Simulation summary

Formula, Space group, Case, Theory, Remark, Result, experiment
Co₃B, "I4̄2m, no. 121", -, MACE-MPA-0 (machine-learned potential), -, isotropic shear modulus μ (Hill approximation) 100.2 GPa; Young's modulus (Voigt–Reuss–Hill average) 264.6 GPa; elastic tensor component C11 343.7 GPa; elastic tensor component C12 230.8 GPa; elastic tensor component C13 161.6 GPa; elastic tensor component C33 408.6 GPa, Co3B (amorphous): Young's modulus = 176.5 GPa (293 K)
VIr₃Ga₂, "P4/mmm, no. 123", under 5 GPa, HSE06, doubtful, elastic tensor component C11 491.9 GPa, -
Bi₂Si₂O₇, "C2/m, no. 12", -, GW (G0W0@HSE06), -, calculated smallest valence-to-conduction band gap at the same k-point 4.237 eV, -
CsRhS₂, "R3m, no. 160", -, MVS, -, orientationally averaged effective hole mass (harmonic average) 1.409 m_0, -
Ag2AuIn4, C2/m, -, AM05, -, density of electronic states g(E) within roughly 0.2 eV on either side of the Fermi level 0.392 states/eV per atom, -
Sc₂In₂P₃F₃, "C2, no. 5", -, PBEsol, -, calculated smallest valence-to-conduction band gap at the same k-point 0.441 eV, -
FeNi₃S₄, "P4̄3m, no. 215", -, r2SCAN, doubtful, magnetic moment per atom 0.0 μB/atom, -
MgSn₂PbTe₄, "P2/m, no. 10", -, PBEsol, -, mean distance between the lead site and the 6 closest atoms 3.163 angstrom, -
tetragonal TiIr, -, -1.6% [110] uniaxial strain, PBEsol, -, density of electronic states g(E) within roughly 0.2 eV on either side of the Fermi level 0.975 states/eV per atom; average band velocity magnitude at EF 4.355 10⁵ m/s; strain energy 2.493 meV/atom; stress along the uniaxial loading direction (positive for tension) -3.236 GPa, -
ordered Ga₀.₂Al₀.₈As₀.₄Sb₀.₆, "I4̄m2, no. 119", (001) plane strained biaxially by -1%, HSE06, -, calculated bandgap energy 1.6 eV, -
Mg₅RhCu, "P4/mmm, no. 123", -, PET-OMAD-S (machine-learned potential), -, formation energy per atom -0.1 eV per atom, -
C₇BrF₄N, "Pna2₁, no. 33", under 3 GPa, r2SCAN+D3(BJ), -, calculated bandgap energy 3.2 eV, -